- Ti at the Σ13 (431) symmetric tilt grain boundary about [-111] in fcc Cu, one solute per 0.98 nm² of GB, occupying the Cu site that is most compressed: DFT-r2SCAN (remark: this method missed its lab check) ΔE_seg (bulk Cu substitutional reference, negative = exothermic segregation) -0.01 eV
- Al at the coincidence interface of Cu(111) with Al-terminated wurtzite AlN(0001), interfacial solute density of one atom per 0.72 nm², 13:9 surface cells in coincidence at 13.9°, AlN side strained by -2.2% and -2.2%: DFT-PBEsol (remark: not checked against measurements; an idealized interface, with no sites tried inside the AlN) segregation energy at the most stable site, relative to a substitutional site in bulk Cu (negative = favorable segregation) 0.01 eV
- Pd at the coincidence interface of Cu(111) with O-terminated α-quartz SiO2(0001), one solute atom per 0.66 nm², matched at 4:1 surface cells, rotated by 0°, SiO2 strained by 2.8% and 2.8%: DFT-PBEsol (remark: not checked against measurements; an idealized interface, with no sites tried inside the SiO2) segregation energy at the most stable site, relative to a substitutional site in bulk Cu (negative = favorable segregation) 0.07 eV
- Ta at the Cu(111)/TiN(111) coincidence interface with Ti-terminated TiN, interfacial solute density of one atom per 0.66 nm², 4:3 surface cells in coincidence at 30°, TiN side strained by -2.4% and -2.4%: DFT-r2SCAN (remark: not checked against measurements; an idealized interface, with no sites tried inside the TiN) segregation energy at the most stable site, relative to a substitutional site in bulk Cu (negative = favorable segregation) -0.51 eV
- P at the Cu(111)/Ta₂N(0001) coincidence interface (trigonal Ta₂N, Ta-terminated), solute on an Cu site, 1.0 Å from the interface, 0.72 nm²/solute, 13:9 matched surface cells, rotated 13.9°, Ta₂N strained by -1.2%/-1.2%: DFT-r2SCAN (remark: not checked against measurements; an idealized interface, with no sites tried inside the Ta2N) ΔE_seg (bulk Cu substitutional reference, negative = exothermic segregation) -0.53 eV
- F impurity at the coincidence interface of (111)-oriented Cu and (0001)-oriented Ru, substituting on the most open Cu site, one solute atom per 0.72 nm², matched at 13:12 surface cells, rotated by 16.1°, Ru strained by -2.7% and -2.7%: DFT-r2SCAN (remark: not checked against measurements; an idealized interface, with no sites tried inside the Ru) ΔE_seg (bulk Cu substitutional reference, negative = exothermic segregation) -0.54 eV
- Al at the Cu(111)/β-Si₃N₄(0001) coincidence interface, interfacial solute density of one atom per 0.50 nm², 9:1 surface cells in coincidence at 0°, Si₃N₄ side strained by -0.3% and -0.3%: DFT-PBEsol (remark: not checked against measurements; an idealized interface, with no sites tried inside the Si3N4) segregation energy at the most stable site, relative to a substitutional site in bulk Cu (negative = favorable segregation) -0.21 eV
- Hf at the Cu(111)/bcc Ta(110) coincidence interface, on the Cu site 3.2 Å from the interface, 1 solute atom per 0.78 nm², 14:10 surface cell match, 10.2° rotation, Ta strained by 3.1% and -2.7%: DFT-r2SCAN (remark: not checked against measurements; an idealized interface, with no sites tried inside the Ta) ΔE_seg (bulk Cu substitutional reference, negative = exothermic segregation) -0.36 eV
- Mg impurity at the coincidence interface of (111)-oriented Cu and (0001)-oriented Ti, 1 solute per 0.66 nm², 4:3 surface unit cell match, twist angle 30°, Ti strain -0.6% and -0.6%: RPBE (remark: not checked against measurements; an idealized interface, with no sites tried inside the Ti) segregation energy at the most stable site, relative to a substitutional site in bulk Cu (negative = favorable segregation) -0.05 eV
- Sn at the coincidence interface of Cu(111) with Ta-terminated WC-type TaN(0001), substituting on the most open Cu site, one solute atom per 0.66 nm², matched at 4:3 surface cells, rotated by 30°, TaN strained by -0.6% and -0.6%: DFT-r2SCAN (remark: not checked against measurements; an idealized interface, with no sites tried inside the TaN) ΔE_seg (bulk Cu substitutional reference, negative = exothermic segregation) -0.08 eV